First-principles data

According to revPBE+D3, InTe-II (remark: the same as its TO mode, since it is a metal in this method) has a LO phonon at Γ of 97.4 cm⁻¹.

According to HSEsol, YK3F6 (#14) (remark: the highest of several in any direction) has a LO phonon at Γ of 478 cm⁻¹.

According to DFT (PBEsol), orthorhombic YFeO3 (Pnma) (remark: the highest of several in any direction) has a LO phonon at Γ of 555 cm⁻¹.

According to revPBE+D3, rutile SnO2 (remark: the highest of several in any direction) has a LO phonon at Γ of 709 cm⁻¹.

According to r²SCAN+D3, spinel Ga2ZnO4 (#227) (remark: the highest of several) has a LO phonon at Γ of 676 cm⁻¹.

According to RPBE, zero-dimensional perovskite Cs4PbBr6 (R-3c) (remark: the highest of several in any direction) has a LO phonon at Γ of 110 cm⁻¹.

Measurements on AgF (Fm-3m) find a zone-centre LO phonon of 9.6 THz (NaCl structure). At the DFT (PBEsol) level, rock-salt AgF (Fm-3m) (remark: the same as its TO mode, since it is a metal in this method) shows a LO phonon at Γ of 189 cm⁻¹.

According to r²SCAN+U, huebnerite WMnO4 (remark: the highest of several in any direction; with HSE06's ε∞) has a LO phonon at Γ of 887 cm⁻¹.